Calculated properties

MgIn2GeN4 (Pmn21) | G0W0 with the Wannier-Mott model (from r²SCAN) (remark: with the binding by the Wannier-Mott model) | calculated optical gap by G0W0 and the Bethe-Salpeter equation 2.31 eV | energy of the lowest direct exciton by G0W0 and the Bethe-Salpeter equation 2.31 eV
Ra2DyNbO6 (Fm-3m) | G0W0 with the Bethe-Salpeter equation (from r²SCAN) (remark: 4f levels left out) | calculated optical gap by G0W0 and the Bethe-Salpeter equation 4.09 eV | energy of the lowest direct exciton by G0W0 and the Bethe-Salpeter equation 4.09 eV | calculated binding energy of the exciton that the optical gap counts 0.76 eV
LiBeN (P21/c) | G0W0 with the Bethe-Salpeter equation (from r²SCAN) (remark: estimated for the indirect exciton, with the direct one at 4.62 eV) | calculated optical gap by G0W0 and the Bethe-Salpeter equation 4.34 eV
Ba2HoTaO6 (I4/m) | G0W0 with the Bethe-Salpeter equation (from r²SCAN) (remark: 4f levels left out) | calculated optical gap by G0W0 and the Bethe-Salpeter equation 4.92 eV | energy of the lowest direct exciton by G0W0 and the Bethe-Salpeter equation 4.95 eV | calculated binding energy of the exciton that the optical gap counts 0.69 eV